Computed values

[GGA-PBEsol] Ca4HoAl15 (R-3m): density = 3.17 g/cm³, states at Fermi level = 0.32 per eV per atom
[r²SCAN] monoclinic Mn6PbBa7O20 (Cm): shear modulus = 51 GPa, Young's modulus = 131 GPa
[vdW-DF3-opt2] monoclinic Bi2Na4O (P2/m): density = 5.45 g/cm³, energy above competing phases = 36 meV/atom, states at Fermi level = 0.24 per eV per atom
[r²SCAN] triclinic IrSi3As3 (P1): shear modulus = 84.2 GPa, Young's modulus = 206 GPa
[rev-vdW-DF2] Rb4Ba3Bi(CO3)4SeF3 (Pmm2): density = 4.10 g/cm³, energy above competing phases = 49 meV/atom
[GGA-PBEsol] tetragonal MoTiC2 (I41/amd): volume = 9.9 Å³/atom
[r²SCAN] hexagonal ZrHf2B4P (P-6m2): volume = 11.9 Å³/atom
[an independent-particle absorption spectrum (r²SCAN, shifted to HSE06's gap)] GaO (P42/m): computed height of the onset of absorption above the band gap = 0.36 eV, birefringence at 589 nm = 0.015, refractive index at 589 nm = 1.95